Q: What does PBE give for hexagonal ZnCuIr₃Li (P6̄, no. 174)?
A: The formation energy is -0.11 eV per atom.

Q: What does r2SCAN give for tetragonal PdMg₂H₂ (I4/mmm, no. 139)?
A: The volume is 11.5 Å³ per atom.

Q: What does r2SCAN give for orthorhombic Hf₂BaGeS₆ (Pmc2₁, no. 26)?
A: The electronic permittivity is 6.53, the lowest optical vibration at Γ is 31 cm⁻¹, the highest vibration at Γ, with the longitudinal shift is 352 cm⁻¹ and the mean frequency of the polar vibrations is 116 cm⁻¹.

Q: What does PBEsol with the coupling to phonons give for Ra3Pd2AgHg3 (P-62m)?
A: The Sommerfeld coefficient γ is 14.22 mJ/(mol K²).

Q: What does r2SCAN give for antiperovskite SnLa₃N?
A: The computed band gap is 0.00 eV.

Task: estimate the r2SCAN+rVV10 result for orthorhombic NbNiTe₅ (Cmcm, no. 63).
Answer: volume 26.6 Å³ per atom

Q: What does an optimally tuned hybrid (PBE-based) give for Cs2TlSbI6 (I4/m)?
A: The tuned share of exact exchange at short range is 44.3 % and the spread of the Wannier function that it's tuned on is 2.66 Å².

Q: What does HSE06 give for trigonal ScSeCl (P3m1, no. 156)?
A: The computed band gap is 3.00 eV.